ordered Si0.25Ge0.75 (No. 8) was studied in Tersoff (force field), where its mixing energy relative to Si and Ge in the C2/m structure equals -5.4 meV/atom. ordered Si0.375Ge0.625 (No. 8) was studied in GFN1-xTB (tight binding), where its mixing energy relative to Si and Ge in the C2/m structure equals -53.27 meV/atom. ordered Si0.625Ge0.375 (No. 8) was studied in MS2 (remark: doubtful: it includes the strain energy of another functional's geometry), where its mixing energy relative to Si and Ge in the C2/m structure equals 29.24 meV/atom.